Computed values

Sc3Ir5Si2 (P4/mbm) / r2SCAN meta-GGA / Drude plasma energy ħΩ_p 4.41 eV / RMS Fermi velocity 6.88 ×10⁵ m/s / interconnect figure of merit ρλ 18.2 ×10⁻¹⁶ Ω m² / plasma frequency along the direction where it is lowest 1.34 eV / maximum plasma energy ħω_p 7.40 eV / electrical resistivity times electron mean free path (ρ·λ) for transport along the best axis 6.75 ×10⁻¹⁶ Ω m²
CaAuAl₃ (I4mm) / r2SCAN meta-GGA / Drude plasma energy ħΩ_p 5.54 eV / RMS Fermi velocity 8.24 ×10⁵ m/s / interconnect figure of merit ρλ 13.7 ×10⁻¹⁶ Ω m² / plasma frequency along the direction where it is lowest 5.52 eV / maximum plasma energy ħω_p 5.56 eV / electrical resistivity times electron mean free path (ρ·λ) for transport along the best axis 13.7 ×10⁻¹⁶ Ω m²
Ti3Ni4Ga2 (P-3m1) / r2SCAN meta-GGA / Drude plasma energy ħΩ_p 2.01 eV / RMS Fermi velocity 1.59 ×10⁵ m/s / interconnect figure of merit ρλ 21.6 ×10⁻¹⁶ Ω m² / plasma frequency along the direction where it is lowest 1.96 eV / maximum plasma energy ħω_p 2.12 eV / electrical resistivity times electron mean free path (ρ·λ) for transport along the best axis 20.8 ×10⁻¹⁶ Ω m²
LiRh₂Ge (Fm3̄m) / r2SCAN meta-GGA / Drude plasma energy ħΩ_p 6.33 eV / RMS Fermi velocity 8.76 ×10⁵ m/s / interconnect figure of merit ρλ 10.9 ×10⁻¹⁶ Ω m²